DFT results

H-terminated Si0.5Ge0.5(001)-(2×1) apart from the reaction site, pseudomorphically strained to Si (−2.0%), reaction SiH2Cl2(g) → SiH2Cl* + Cl* (dissociative adsorption; SiH2Cl goes to the Ge atom and Cl to the Si atom) at the two atoms of one dimer (bare Si and bare Ge), periodic surface cell, 2.36 nm² by transition-state theory on r²SCAN+rVV10 (remark: this method missed its lab check on barriers; a barrierless path may exist; one random arrangement of the alloy) → lg(r/s⁻¹) per free surface site, gas → TS, 1 Torr, 400 °C 2.4, lg(r/s⁻¹) per free surface site, gas → TS, 1 Torr, 600 °C 2.2, lg(r/s⁻¹) per free surface site, gas → TS, 1 Torr, 800 °C 2.0, lg(r/s⁻¹) per free surface site, gas → TS, 1 Torr, 1000 °C 2.0, log10 k_ads→TS (k in s⁻¹) at 400 °C 10.6, log10 k_ads→TS (k in s⁻¹) at 600 °C 10.8